First-principles data

r²SCAN predicts that orthorhombic PtV$_2$Si$_2$ (space group Immm) (in the unit cell of V$_2$NiSi$_2$) has a lowest zone-centre optic mode frequency (negative when imaginary) of 105.4 cm^-1. GGA-PBEsol gives Os3As2 (space group P-3m1) a ρ of 15.67 g cm⁻³, a mean NN distance of 2.448 Å, a lattice parameter along the a axis of 4.024 Å, a c of 5.446 Å and an average distance from the Os site to the atoms in its nearest-neighbour shell of 2.499 Å. r²SCAN-L predicts that rhombohedral TaLaSr$_2$O$_6$ (space group R-3) has a calculated smallest direct gap of 4.122 eV. GGA-PBEsol predicts that rhombohedral PbGe$_3$ (space group R-3m) has a volume of 27.1 Å3/atom. DFT-LDA predicts that orthorhombic Ti$_2$HfO (space group Cmmm) has a volume of 13.7 Å3/atom. GGA-PBEsol gives RuRh2Pd (space group P4/mmm) a K$_0$ of 276 GPa. DFT-LDA gives orthorhombic In$_3$P$_2$As (space group Pmn2$_1$) (remark: without LO-TO splitting) a highest Γ-point phonon frequency of 338 cm^-1. MACE-MPA-0 (machine-learned potential) predicts that cubic AlNiAuTi (space group F-43m) has a formation energy from the elements of -0.46 eV/atom.